amorphous phase of InGaZnO4 (3 K/ps quench), O atom (bonded to 2 In and 1 Ga; 2.57 Å from the defect) at an O vacancy (charge 0; the missing O was bonded to 3 In and 1 Zn; nearest metals In at 1.4 Å, In at 2.0 Å, In at 2.7 Å, Zn at 2.7 Å and Ga at 3.1 Å); HSE06 on r2SCAN geometries (remark: such values missed their lab check; a learned potential made the glass; it may ionize in a larger cell; the sign means little, as η is near 1); ¹⁷O quadrupolar coupling constant C_Q: 4.93 MHz